First-principles data

AgBaP (P6$_{3}$/mmc); r2SCAN+rVV10; root-mean-square displacement of Ba along one axis at 298 K: 0.097 angstrom; root-mean-square displacement of Ag along one axis at 298 K: 0.103 angstrom; root-mean-square displacement of P along one axis at 298 K: 0.098 angstrom
C11b WSi$_{2}$; r²SCAN; root-mean-square displacement of W along one axis at 298 K: 0.042 angstrom; root-mean-square displacement of Si along one axis at 298 K: 0.058 angstrom
CrTaP (Pnma); r²SCAN; root-mean-square displacement of Ta along one axis at 298 K: 0.055 angstrom; root-mean-square displacement of Cr along one axis at 298 K: 0.054 angstrom; root-mean-square displacement of P along one axis at 298 K: 0.057 angstrom
ThRhGa (P-62m); r²SCAN; root-mean-square displacement of Th along one axis at 298 K: 0.078 angstrom; root-mean-square displacement of Rh along one axis at 298 K: 0.090 angstrom; root-mean-square displacement of Ga along one axis at 298 K: 0.085 angstrom
CsGd2Ag3Se5 (Cmcm); r2SCAN+rVV10; root-mean-square displacement of Cs along one axis at 298 K: 0.130 angstrom; root-mean-square displacement of Ag along one axis at 298 K: 0.136 angstrom; root-mean-square displacement of Gd along one axis at 298 K: 0.097 angstrom; root-mean-square displacement of Se along one axis at 298 K: 0.101 angstrom
ScLaTe$_{3}$ (Pnma); r2SCAN+rVV10; root-mean-square displacement of La along one axis at 298 K: 0.116 angstrom; root-mean-square displacement of Sc along one axis at 298 K: 0.102 angstrom; root-mean-square displacement of Te along one axis at 298 K: 0.109 angstrom
C$_{12}$H$_{12}$Ag$_{2}$CoN$_{8}$ (P-42$_{1}$c); r2SCAN+rVV10; root-mean-square displacement of Ag along one axis at 298 K: 0.143 angstrom; root-mean-square displacement of Co along one axis at 298 K: 0.118 angstrom; root-mean-square displacement of C along one axis at 298 K: 0.146 angstrom; root-mean-square displacement of N along one axis at 298 K: 0.140 angstrom; root-mean-square displacement of H along one axis at 298 K: 0.215 angstrom
GaIn$_{3}$O$_{6}$ (R-3); r²SCAN; root-mean-square displacement of In along one axis at 298 K: 0.063 angstrom; root-mean-square displacement of Ga along one axis at 298 K: 0.063 angstrom; root-mean-square displacement of O along one axis at 298 K: 0.073 angstrom